Simulation summary

compound & space group & functional & result \\
\hline
AgAu2Al2 & P4/mbm & r²SCAN & interband ε2 at 3 eV 8.4; interband ε2 at 5 eV 2.9 \\
Sc3ZrAl8 & R3m & r²SCAN & interband ε2 at 3 eV 14; interband ε2 at 5 eV 10 \\
ScZrAu2Ga2 & P-6m2 & r²SCAN & interband ε2 at 0.5 eV 35; interband ε2 at 0.75 eV 47; interband ε2 at 1 eV 19; interband ε2 at 1.25 eV 14; interband ε2 at 1.5 eV 24; interband ε2 at 2 eV 20 \\
BaAgAu2Zn2 & P-3m1 & r²SCAN & interband ε2 at 3 eV 7.7; interband ε2 at 5 eV 4.4 \\
MgPdAg & Cm & r²SCAN & interband ε2 at 0.5 eV 52; interband ε2 at 0.75 eV 39; interband ε2 at 1 eV 29; interband ε2 at 1.25 eV 17; interband ε2 at 1.5 eV 12; interband ε2 at 2 eV 9.3 \\
Ba3Ag3Zn8 & Immm & r²SCAN & interband ε2 at 3 eV 9.0; interband ε2 at 5 eV 4.0 \\
SrAu4In & F-43m & r²SCAN & interband ε2 at 3 eV 8.1; interband ε2 at 5 eV 4.3 \\
IrZnBi & I4/mmm & r²SCAN & interband ε2 at 3 eV 17; interband ε2 at 5 eV 10 \\
MgCuAl3 & Pnma & r²SCAN & interband ε2 at 3 eV 15; interband ε2 at 5 eV 3.3 \\
AuGaSb & P-1 & r²SCAN & interband ε2 at 0.5 eV 66; interband ε2 at 0.75 eV 60; interband ε2 at 1 eV 61; interband ε2 at 1.25 eV 56; interband ε2 at 1.5 eV 44; interband ε2 at 2 eV 28 \\
Mg4CuAu2 & R-3m & r²SCAN & interband ε2 at 3 eV 7.1; interband ε2 at 5 eV 3.5 \\
Ca9Sb3N2 & P-3m1 & r2SCAN+rVV10 & interband ε2 at 3 eV 7.8; interband ε2 at 5 eV 8.0 \\